O₂/α-cristobalite SiO₂(101) with 4.9 Si–CH₃ nm⁻², coverage 0.61 per nm², reacted: CH3O2 (with CH3 from the surface, on Si) by RPBE-D3//r2SCAN+rVV10 (remark: not checked against measurements; other products may be lower) -> reactive adsorption energy from the gas (negative if exothermic) -1.36 eV